## VMnAl2 [F-43m]
r2SCAN results
formation energy: -0.29 eV/atom

## NiCuNa$_2$F$_6$ [P2$_1$/c]
r²SCAN+U results
formation energy: -2.47 eV/atom

## Al$_3$Pt$_4$Zr [R-3m]
r2SCAN results
formation energy: -1.09 eV/atom

## PaMn$_2$F$_{11}$ [C2/c]
r²SCAN+U results
formation energy: -3.24 eV/atom

## RbK2PuBr6 [P21/c]
r²SCAN+rVV10 results
formation energy: -1.97 eV/atom

## Zr3CuN [Cmcm]
r2SCAN results
formation energy: -0.95 eV/atom

## HfCuKF$_7$ [Cmcm]
r²SCAN+U results
formation energy: -3.28 eV/atom

## PaCr$_2$SbO$_8$ [I-4m2]
r²SCAN+U results
formation energy: -2.33 eV/atom

## nickel(III) sulfate [R-3]
r²SCAN+U results
formation energy: -1.31 eV/atom

## BaCaPtSi3 [Fmmm]
r2SCAN results
formation energy: -0.76 eV/atom

## C$_8$H$_{15}$N$_3$O$_3$S [P-1]
r²SCAN+rVV10 results
formation energy: -0.22 eV/atom

## Sr$_8$AsP$_3$Br$_4$ [R-3m]
r²SCAN+rVV10 results
formation energy: -1.83 eV/atom

## MnMg$_2$BiO$_6$ [R3]
r²SCAN+U results
formation energy: -2.07 eV/atom

## C$_{19}$H$_{11}$Cl$_2$MnN$_3$ [P-1]
r²SCAN+rVV10 results
formation energy: -0.12 eV/atom

## GaNi$_2$Ca [R-3m]
r2SCAN results
formation energy: -0.38 eV/atom

## Cu$_3$PtSc$_4$ [R-3m]
r2SCAN results
formation energy: -0.56 eV/atom